Crystal & Space group & System & Theory & Result \\
\hline
zinc-blende GaAs & F-43m & Be on Ga's site next to interstitial H, charge 0, atom: As with 1 Be at 2.23 Å and 3 Ga at 2.45 Å, 2.2 Å from the defect & r²SCAN & ground-state Bader charge of As -0.98 e; Δq$_{Bader}$(As) relative to the pristine bulk -0.31 e \\
zinc-blende AlAs & F-43m & Sc on Al's site, charge 0, atom: As with 3 Al at 2.44 to 2.45 Å and 1 Sc at 2.60 Å, 2.6 Å from the defect & r²SCAN & ground-state Bader charge of As -1.92 e; Δq$_{Bader}$(As) relative to the pristine bulk 0.07 e \\
CuAu-I ordered In$_{0.5}$Ga$_{0.5}$As & - & substitutional ruthenium impurity at the gallium site, +1 charge state, (001) monolayer superlattice of In and Ga planes approximating the largely random alloy & r²SCAN & average net Bader charge of 4 arsenic atoms at a distance of 2.4 Å from the defect centre -0.49 e; Bader charge of one Ga atom 4.1 Å from the defect center 0.66 e; average net Bader charge of 2 indium atoms at a distance of 4.1 Å from the defect centre 0.69 e; average net Bader charge of 3 gallium atoms at a distance of 4.2 Å from the defect centre 0.66 e; average net Bader charge of 6 indium atoms at a distance of 4.2 Å from the defect centre 0.69 e \\